Calculated properties

r2SCAN gives Bi2MnTe4 in No. 166 a net magnetic moment of 0.71 μB per atom.
PBE+D3 gives monoclinic CrS (remark: D3 may have made this false; in its own antiferromagnetic order) a net magnetic moment of 0.00 μB per atom.
AM05 predicts that HfRh3 in No. 221 has a net magnetic moment of 0.00 μB per atom.
LDA gives FeOCl in No. 59 a net magnetic moment of 0.33 μB per atom.